DFT results

When a ScNiGa2 contact to AlP(001) is calculated with r2SCAN with HSE06 band edges (remark: this method failed its lab check), the electron barrier is 0.49 eV and the hole barrier is 1.77 eV. When crystalline MoRu on HfSiO4, with 4.5 O/nm² at the interface is calculated with r2SCAN (remark: a learned potential made the glass), the work function of the parted electrode is 5.112 eV and the unrelaxed work of separation is 1.417 J/m². When a cubic RuAl(110)/rhombohedral As(0001) stack is calculated with r2SCAN+rVV10, the work of separation is 2.01 J/m², the shortest distance across is 2.37 Å and the contact potential is 0.40 eV. When a rhombohedral perovskite LaCuO3(01-12)/monoclinic CuAl(10-1) stack is calculated with r2SCAN+rVV10, the work of separation is 6.20 J/m², the shortest distance across is 1.70 Å and the contact potential is 2.05 eV. When tetragonal BaO2(001) covered by cubic HfRu(110) is calculated with r2SCAN+rVV10 with HSE06 band edges (remark: this method failed a lab check: a barrier's change between two metals on one substrate), the electron barrier is 3.16 eV and the hole barrier is 0.70 eV. When orthorhombic BeSiN2(010) covered by α-Ga(100) is calculated with r2SCAN+rVV10 with HSE06 band edges (remark: this method failed a lab check: a barrier's change between two metals on one substrate), the electron barrier is 2.90 eV and the hole barrier is 3.60 eV. We ran r2SCAN with HSE06 band edges on a PtSn contact to Ga2AsP(001) (remark: this method failed its lab check) and found that its electron barrier is 1.27 eV and its hole barrier is 0.54 eV. When P-3m1 Ag2F(10-10) on Pnnm FeP2(001) is calculated with r2SCAN+rVV10, the shortest distance across is 1.89 Å and the interface dipole is 0.32 eV. We ran r2SCAN+rVV10 on a tetragonal CdSnP2(110)/tetragonal AlGaAs2(100) [zincblende (110)] stack and found that its work of separation is 1.85 J/m², its shortest distance across is 2.33 Å and its interface dipole is 0.01 eV. When TiSi on CdSe(0001) is calculated with r2SCAN with HSE06 band edges (remark: this method failed a lab check: a barrier's change between two contacts on one III–V crystal; this method failed a lab check: a barrier's change between two nitrides or other such compounds on Si or Ge), the electron barrier is -0.33 eV and the hole barrier is 1.75 eV. We ran r2SCAN+rVV10 with HSE06 band edges on Pt(111) in contact with MgO(110) and found that its electron barrier is 3.62 eV. When Be2Nb2O7/4H-SiC is calculated with dielectric-dependent PBE0 (remark: a learned potential made the glass), the calculated insulator gap is 5.557 eV.